| Compound | Space group | System | Method | Remark | Result |
|---|---|---|---|---|---|
| polar orthorhombic (Pca21) HfO2 with La on 6.25% of the cation sites and V on 6.25% of the cation sites | - | stress-free, one quasi-random Hf28La2V2O64 cell, single domain, axis 1 the long one and 3 along the polarization as counted from fluorite | r2SCAN | not checked against measurements | piezoelectric constant e<sub>31</sub> -1.98 C m⁻²; piezoelectric constant e<sub>32</sub> -1.33 C m⁻²; piezoelectric constant e<sub>15</sub> 0.68 C m⁻²; piezoelectric constant e<sub>24</sub> 0.86 C m⁻² |
| bare (001) surface of monoclinic HfO<sub>2</sub> | - | Al atom (bonded to 3 C, and to O of the surface) of intact adsorbed AlEt3, coverage 0.95 per nm² | HSE06 ΔSCF on r2SCAN+rVV10 geometries | not checked against measurements; the surface is metastable, as it has a lower form; at best metastable, as a reacted form is lower | Al 2p3/2 core-level shift (CLS) referenced to Al with 3 bonded C neighbors in the isolated AlEt3 molecule -0.87 eV |
| hydrogen-covered germanium (110) surface | - | neutral Te atom on Ge's site, 1.36 nm² cell | r2SCAN+rVV10 | includes a rearrangement of the surface | ⟨d(Te–host)⟩ for Te in atomic layer 2 2.68 Å |
| amorphous Ga<sub>2</sub>O<sub>3</sub> (a-Ga<sub>2</sub>O<sub>3</sub>) | - | Ga atom (bonded to 5 O at 1.90 to 2.02 Å), defect-free, quenched sample 7 | LAK on r2SCAN geometries | such values missed their lab check; a learned potential made the glass | C_Q(⁷¹Ga) 13.5 MHz |
| tantalum carbide | Fm-3m | Y impurity, rich limits set by the pure elements or spontaneous vacancies, ignoring other compounds | PBEsol on r2SCAN geometries | the same calculation in r2SCAN missed its lab check | Q (V_Ta mechanism, equilibrium, Ta-rich, from the most stable site) 8.93 eV; activation energy for Ta-vacancy-mediated diffusion at equilibrium under C-rich conditions, referenced to the most stable site 8.50 eV |
| gaseous B2Cl4 | - | name: diboron tetrachloride | G0W0@ωB97X-D3(BJ)//ωB97X-D3(BJ) | - | BE of occupied level 7 (levels counted from the highest, degeneracies grouped) 15.2 eV; BE of occupied level 8 (levels counted from the highest, degeneracies grouped) 16.9 eV; BE of occupied level 9 (levels counted from the highest, degeneracies grouped) 18.4 eV |
| regular Si–Si bond near the relaxed Si<sub>0.5</sub>Ge<sub>0.5</sub>(001)/SiO<sub>2</sub> interface | - | 0.7 Å into the Si0.5Ge0.5 from interface 2, total charge 0, reaction: Si-Si + H2 → Si-H + H-Si | RPBE + transition-state theory with a kT/h prefactor | one path at one site in one model; not checked against measurements | lg(k<sub>f</sub>/s⁻¹), ZPE-corrected, at 125 °C -10.9; lg(k<sub>f</sub>/s⁻¹), ZPE-corrected, at 400 °C -1.0; log10 of the backward rate constant in s⁻¹, including ZPE correction, at 125 °C 1.9; log10 of the backward rate constant in s⁻¹, including ZPE correction, at 400 °C 6.6 |
| boron nitride | F-43m | Mg-C pair (Mg<sub>B</sub>–C<sub>B</sub>), charge -1, spin 1/2, about C1 symmetry | DD-PBE0 on HSE06 geometries | this charge is never the stable one | combined contribution of all boron atoms to the net spin magnetisation 0.17 electrons; combined contribution of all carbon atoms to the net spin magnetisation 0.56 electrons; combined contribution of all magnesium atoms to the net spin magnetisation 0.01 electrons; combined contribution of all nitrogen atoms to the net spin magnetisation 0.27 electrons |
| outward phosphorus transport at the (10-11)-oriented ruthenium surface | - | 1.5 P atoms/nm², from its most stable site 2.15 to 4.3 Å deep to that on the surface | rev-vdW-DF2 | not checked against measurements; metastable, as a structure with a displaced host atom lies over 1 eV lower; the saddle leads to a state with a displaced host atom; not the effective barrier, as the route passes a lower minimum that would trap the atom | transition-state energy relative to the initial state, excluding zero-point energy 0.10 eV |
| thermal ALD of NiAl on Al/Ni-terminated NiAl(110) from Ni(EtCp)2, then AlH(CH<sub>3</sub>)<sub>2</sub> | - | doses: 10 Pa for 2 s then 100 Pa for 10 s, with 5 s purges | a mean-field microkinetic model on optB88-vdW//rev-vdW-DF2 (worse than guessing on published processes) | this model missed its lab check; growth from the precursor alone may be false; the model has no sink for the precursor's carbon, so any that stays limits growth; saturation is unsure, as dense layers rebuild the surface; the cycles deposit an excess of the co-reactant's metal, with solid C favoured; the co-reactant alone keeps depositing its own metal; the precursor alone deposits more if its residues can form a compound; not yet steady | net growth per cycle of aluminum at a deposition temperature of 400 °C 52 atoms/nm² |
| splitting in aqueous solution, by the F⁻ anion with the NH<sub>4</sub>⁺ cation, of the Si–N bond in the Si(OH)<sub>2</sub>F-NHSiH<sub>3</sub> cluster used to model silicon nitride | - | 3 further explicit waters, etchant at 1 mol/L, its parts already together, associative path | PBE0-D3(BJ)/SMD//B3LYP-D4 | this method missed its lab check | relative Gibbs energy of the pre-reactive complex (25 °C, separated reactants as zero) 5.2 kJ/mol; activation free energy from the separated reactants to the first transition state (Si–F bond formation) at 25 °C 27.9 kJ/mol; G<sub>rel</sub> of the 1st intermediate (adduct, T = 25 °C, referenced to separated reactants) 3.8 kJ/mol; ΔG‡(TS2, H transfer) measured from the separated reactants at 25 °C 24.8 kJ/mol; Gibbs free energy of the second intermediate (adduct) relative to the separated reactants at 25 °C 14.7 kJ/mol; ΔG‡ for Si-N cleavage with H transfer via TS3 measured from the separated reactants at 25 °C 15.1 kJ/mol |
| a 2-atom In cluster on monolayer 1T-PtSe2 | - | lowest form found, unreacted with the surface | rev-vdW-DF2 | the same calculation in r2SCAN+rVV10 missed its lab check | binding energy per atom relative to isolated adatoms (positive = bound) -0.02 eV; detachment energy of one atom to an isolated adatom -0.03 eV; cluster binding energy per atom with respect to atoms in vacuum (> 0 if bound) 1.80 eV |